Simulation summary

CdAu2SiTe4 [I-42m] / TASK / mean electron effective mass: 0.04 m_e
KLaZrSnO6 [I-4], -2% biaxial strain in the (110) plane / GGA-PBEsol (remark: doubtful) / mean electron effective mass: 0.79 m_e
ordered YSc0.5In0.5N2 [Pmmm], constrained to the Y2ScGaN4 lattice / r²SCAN+rVV10 / mean electron effective mass: 0.28 m_e
MgAl2Te4 [Ama2] / v2-sregTM / mean electron effective mass: 0.22 m_e
C10H12O8 [P-1], pressurized to 1.5 GPa / rVV10 (remark: doubtful) / mean electron effective mass: 4.51 m_e
vacancy-ordered double perovskite Cs2PtCl6 [Fm-3m], -0.8% uniaxial strain along [110] / GGA-PBEsol (remark: doubtful) / mean electron effective mass: 0.82 m_e
GaB3N4 [Imm2], pressurized to 4 GPa / GFN1-xTB (tight binding) / mean electron effective mass: 0.59 m_e
Mg6S2SeTe3 [P3m1] / r2SCAN meta-GGA / mean electron effective mass: 0.26 m_e
ordered In0.5Al0.5P [P-4m2], pressurized to 2 GPa / DFT-LDA / mean electron effective mass: 0.35 m_e
Cr2SrO5 [P21/m] / HISS / mean electron effective mass: 3.44 m_e
alpha-WCl6, pressurized to 3 GPa / rev-vdW-DF2 (remark: doubtful) / mean electron effective mass: 1.01 m_e
C2N2O6S2 [C2/c] / r²SCAN+rVV10 (remark: doubtful) / mean electron effective mass: 4.23 m_e
C7H8N4S [P21], pressurized to 1 GPa / rVV10 / mean electron effective mass: 6.09 m_e
Zn2Sb2O7 [C2/m], +2.4% [001] uniaxial strain / HSE06 hybrid DFT / mean electron effective mass: 0.31 m_e
AuAsS4 [C2/c] / r2SCAN meta-GGA / mean electron effective mass: 1.06 m_e
monoclinic benzene (C6H6), (001) in-plane biaxial strain of -3% / optB88-vdW / mean electron effective mass: 1.67 m_e
ordered SnSe1.25S0.75 [Pm] / HSE06+D3(BJ) (remark: doubtful) / mean electron effective mass: 0.50 m_e
C7H7ClO4 [P-1], (010) in-plane biaxial strain of +3% / r²SCAN+D3(BJ) (remark: doubtful) / mean electron effective mass: 6.42 m_e
ordered HgS0.75Te0.125Se0.125 [Pm] / mBJ / mean electron effective mass: 0.06 m_e
C34H20F4O2 [P-1], at 4.5 GPa / r²SCAN+rVV10 (remark: doubtful) / mean electron effective mass: 1.98 m_e
Y4PbCaO8 [F-43m] / DFT-LDA / mean electron effective mass: 0.83 m_e
MgHfO3 [P4mm] / MS2 / mean electron effective mass: 0.40 m_e
KRb2Ag3BiSb [R3m] / HLE17 (remark: doubtful) / mean electron effective mass: 0.23 m_e
C14H12O8S4 [P-1], (001) in-plane biaxial strain of +1% / r²SCAN+D3(BJ) (remark: doubtful) / mean electron effective mass: 3.15 m_e